Computed values

Compound	Space group	Case	Method	Remark	Result
amorphous phase of In-Ga-Zn-O with 1:2:1 cation stoichiometry	-	O atom (bonded to 1 In and 2 Ga; 3.33 Å from the defect) at an O vacancy with one H 3.9 Å away (charge -1; as H on metal; the missing O was bonded to 2 Ga and 1 Zn; the metals nearest to the vacant site are Ga at 1.3 Å, Ga at 2.1 Å, In at 2.1 Å, Ga at 3.3 Å and Ga at 3.4 Å)	HSE06 on r2SCAN geometries	such values missed their lab check; a learned potential made the glass; metals trap two of the electrons, and in HSE06 such forms are almost never as stable as charge +1	¹⁷O QCC (C_Q) 4.75 MHz
Si(100)-(2×1), with one H on each dimer atom	-	etch step (*Si)2(*SiH)Si• + CCl4(g) → (*Si)2(*SiH)SiCl + CCl3(g) (the dangling bond taking Cl from CCl4), 1.18 nm² cell	r2SCAN+rVV10	-	outward surface dipole change per cell from before to after the step, with any gas-phase product removed -0.12 e Å
α-cristobalite SiO2(101) slab bearing 4.9 single silanols (≡Si-OH) per square nanometer of surface	-	band of the symmetric C-H stretch of CH3 bonded to Si (2 modes per cell) at the reacting site after the step O-H* + SiMe3(NEt2) → O-SiMe2(NEt2)* + CH4, in-plane cell area of 1.6 nm²	r2SCAN+rVV10	such values missed their lab check in r2SCAN+rVV10; the product may have lower forms	harmonic wave number of the lowest-energy mode in the band 3015 cm-1; maximum harmonic wavenumber among the band's modes 3020 cm-1
F/NH-terminated a-Si3N4 (4.3 F/nm², 4.3 NH/nm²)	-	etch step (*N)2SiF2 + H(g) → (*N)SiF2• + *NH (H• breaking the Si-N back bond, from the N side; once the site has reacted with 1 HF), reactant geometry around one Si of the site: r(Si-F) = 1.58, 1.58 Å, r(Si-N) = 1.72, 1.74 Å, the 1.74 Å bond dissociates, in-plane cell area 1.16 nm²	r2SCAN+rVV10	not checked against measurements; one patch of a glass that a learned potential made; one site of one small amorphous model; the surface is metastable, as it has a lower form	E_ads of the reactant (negative if bound) -0.12 eV; E(product) − E(separated reactants) at the best site found -0.47 eV
intermediate of the gas-phase ligand exchange Ti(N(CH3)2)2Cl2 + BH3 → TiH(N(CH3)2)2Cl + BH2Cl	-	singlet state, after bond formation but before bond cleavage	PBE0-D3(BJ)//ωB97X-D3(BJ)	not checked against measurements	enthalpy relative to the separated reactants at 298 K -72.4 kJ mol⁻¹
the reaction ScCp3* → Sc(cyclo[CCHCHCHCH])Cp2* + H* on Al/Sc-terminated Al3Sc(111) precovered with 2.5 (Cp) per nm²	-	2.03 nm² cell	harmonic transition-state theory on optB88-vdW//rev-vdW-DF2	the same calculation in rev-vdW-DF2 missed its lab check on clean surfaces' barriers; the surface itself rearranges; an adsorbed state may be short-lived; only an estimate, as no saddle converged; may be too fast, as any rise to the separated fragments isn't counted	log10 of the forward rate constant in s⁻¹ at 200 °C 6.0; log10 of the forward rate constant in s⁻¹ at 300 °C 7.3; log10 of the forward rate constant in s⁻¹ at 400 °C 8.3
decomposition of adsorbed Si3H8 to adsorbed SiH3SiHSiH3 and adsorbed H on silicon-terminated C54 TiSi2(111) with 5.9 preadsorbed iodine atoms per square nanometer	-	in-plane cell area 1.36 nm²	harmonic transition-state theory on rev-vdW-DF2	this method missed its lab check on clean surfaces' barriers; the layer has a lower arrangement that the search missed	log10 of the probability of reaction per impinging gas molecule at 300 °C, provided the layer does not block it -10.8
hydroxylated (0001) surface of α-Al2O3 with a bridging OH density of 15.3 nm⁻²	-	C atom (in C6H14O3V; bonded to H, O and 2 C; one of 2 alike) of the adsorbed product of the step O-H* + VO(OiPr)3 → O-VO(OiPr)2* + iPrOH, adsorbed at a surface density of 0.73 × 10¹⁴ per cm²	HSE06 ΔSCF on r2SCAN+rVV10 geometries	not checked against measurements; the product may have lower forms	core-level C 1s binding-energy shift (relative to C bonded to H, O and 2 C in gaseous VO(OiPr)3) -0.75 eV
zincite (zinc oxide)	-	Ir substituting for Zn (IrZn), charge +1, spin 1, about Cs symmetry, nucleus: O with 4 Zn at 1.96 to 1.97 Å, 5.11 Å from the atom with the most spin, mean of 2 alike	HSE06	-	p-orbital spin population in the atom's PAW sphere 0.004 electrons
bare anatase TiO2(101)	-	ordered monolayer of the thiol C7H8S (R-SH → RS* + H*, R = benzyl, H* on a surface anion), 5.17 molecules per nm², 2 per cell	optB88-vdW on rev-vdW-DF2 geometries	not checked against measurements; protons moved, so the layer isn't quite the equation's product	SAM formation energy per molecule vs the unfunctionalized surface and gas-phase precursor (negative if exothermic) -1.17 eV
tetragonal Al1 Ga1 Sb2	No. 115	Zn substituting for Ga (ZnGa), ordered phase of the alloy	HSE06 + a hydrogenic model with r2SCAN's band mass	spin-orbit coupling matters here, and is left out; not checked against measurements	(0/-1) defect level above the top of the valence band 0.02 eV; (0/-1) defect level below the bottom of the conduction band 1.07 eV
baddeleyite (zirconia)	-	pair made of Nb substituting for Zr and Cl substituting for O (NbZr–ClO), charge +1, spin 1/2, on the O site with 3 Zr at a mean 2.09 Å, about C1 symmetry, nucleus: Zr with 7 O at 2.05 to 2.26 Å, 3.48 Å from the atom with the most spin	PBEsol on HSE06 geometries	not checked against measurements	e²qQ/h (⁹¹Zr) -21.6 MHz
reaction Ni(Me-amd)* → Ni* + Me-amd* on Si-terminated NiSi2(111) precovered with 5.2 CH3 per nm²	-	1.15 nm² cell, Me-amd: N,N'-dimethylacetamidinate	RPBE//rev-vdW-DF2	the barrier may be too high, as the path starts above the reactants' lowest state; the saddle has no imaginary mode on a rigid slab	forward activation barrier from the adsorbed reactant 1.55 eV; activation energy of the reverse reaction from the separately adsorbed products 1.13 eV; ΔE_TS relative to the clean surface (gas-phase reference for both) 1.27 eV
the aqueous cleavage of the Si-Si bond of SiHF-Si on an edge of a ten-atom cage cut from silicon and capped with H, as on a (100) face (a cluster model of silicon) by F⁻ with NH4⁺	-	3 further explicit waters, etchant at 1 mol/L, its parts already together, associative path	ωB97M-V/C-PCM//B3LYP-D4	this method missed its lab check; no saddle was found, so a constrained structure stands in for it	free energy of the Si–F bond-forming transition state TS1 relative to the isolated reactants at 25 °C 36.3 kJ mol⁻¹
hydroxylated hexagonal La2O3(0001) surface with 10.0 OH/nm²	-	reaction O-H* + WF6 → O-WF5* + HF (first ligand exchange), A = 1.20 nm² per surface cell	RPBE//r2SCAN+rVV10	r2SCAN+rVV10 missed its lab check on barriers; a higher saddle may lie on the way; other bonds change too	transition state energy with respect to the isolated reactants -0.36 eV; reverse barrier from the adsorbed products 0.89 eV
AlH3(N(CH3)3) adsorbed on Al-terminated θ-CuAl2(001) precovered with 1.1 iPr-amd per nm²	-	1.83 nm² cell, iPr-amd: N,N'-diisopropylacetamidinate	RPBE//rev-vdW-DF2	the same calculation in rev-vdW-DF2 missed its lab check on clean surfaces	adsorption energy E_ads (negative = bound) -0.42 eV
a-In-Ga-O (cation ratio In:Ga = 3:1)	-	O atom (bonded to 3 In and 1 Ga; 2.58 Å from the defect) at an O vacancy with one H 3.2 Å away (charge -1; as H on metal; the missing O was bonded to 4 In; the metals nearest to the vacant site are In at 1.8 Å, In at 1.8 Å, In at 2.4 Å, In at 3.8 Å and In at 3.8 Å)	r2SCAN	not checked against measurements; a learned potential made the glass; metals trap two of the electrons, and in HSE06 such forms are almost never as stable as charge +1; without the cell's charged background, about 0.2 eV higher per unit of positive charge; with the core hole its sign may differ	initial-state ΔBE(O 1s) vs. the O mean in the defect-free film -0.53 eV; O 1s binding energy shift in the initial-state approximation, relative to the same atom without the defect -0.31 eV
AlCl3(ads) on Al3Ta(110) (Al-term., 8.6 CH3O/nm² preadsorbed)	-	in-plane cell area 1.4 nm²	RPBE//rev-vdW-DF2	the same calculation in rev-vdW-DF2 missed its lab check on clean surfaces; the surface itself rearranges; the layer rearranges into a lower form than its reference; it may split as it lands	adsorption energy E_ads (negative = bound) 0.14 eV
a-Ga-Zn-O (cation ratio Ga:Zn = 5:1)	-	Ga atom (neighbours O at 1.88, 1.90, 1.94 and 1.97 Å; H at 1.74 Å; nearest metal Ga at 2.93 Å; 1.74 Å from the defect) at an O vacancy holding two H (charge 0; as two H on metals; the missing O was bonded to 3 Ga; nearest metals Ga at 1.7 Å, Ga at 1.9 Å, Ga at 2.1 Å, Zn at 2.9 Å and Ga at 3.0 Å)	HSE06 on r2SCAN geometries	such values missed their lab check; a learned potential made the glass	⁷¹Ga QCC (C_Q) 22.6 MHz; asymmetry η_Q of the quadrupole coupling tensor 0.43
pristine (111) facet of Al	-	ordered monolayer of the sulfonic acid C18H38O3S (R-SO3H → RSO3* + ½ H2, R = octadecyl)	r2SCAN+rVV10 on rev-vdW-DF2 geometries	this kind of calculation missed its lab check	packing density with the lowest energy per molecule among 3.63, 4.15 and 4.84 3.63 molecules/nm²
crystalline ScF3	Pm-3m	etch reaction ScF3(s) + 2 iPrOH(g) → ScF(OiPr)2(g) + 2 HF(g)	r2SCAN+rVV10	-	overall reaction energy per removed atom 4.78 eV
cubic ruthenium (Ru)	No. 225	relaxed [111] tensile loading at a fixed hydrostatic pressure of 4 GPa, with the pressurized crystal as the stress and strain reference	r2SCAN	past the first instability in r2SCAN	min. phonon freq. (5% tensile strain, small-supercell q-points, excl. Γ acoustic modes, imaginary if < 0) -1.94 THz; min. phonon freq. (10% tensile strain, small-supercell q-points, excl. Γ acoustic modes, imaginary if < 0) -4.30 THz; min. phonon freq. (15% tensile strain, small-supercell q-points, excl. Γ acoustic modes, imaginary if < 0) -5.32 THz
RhSi	Pnma	dissolved Co, rich limits set by the pure elements or spontaneous vacancies, ignoring other compounds	optB86b-vdW on r2SCAN geometries	not checked against measurements	equilibrium interstitial diffusion activation energy Q in the Rh-rich limit, measured from its lowest-energy site 2.58 eV; equilibrium interstitial diffusion activation energy Q in the Si-rich limit, measured from its lowest-energy site 4.15 eV
clean (100) facet of TiN	-	ordered monolayer of the sulfonic acid C18H38O3S (R-SO3H → RSO3* + ½ H2, R = octadecyl), packing density 3.2 molecules/nm², 2 per supercell	optB88-vdW on rev-vdW-DF2 geometries	not checked against measurements	SAM formation energy per molecule vs the unfunctionalized surface and gas-phase precursor (negative if exothermic) -4.86 eV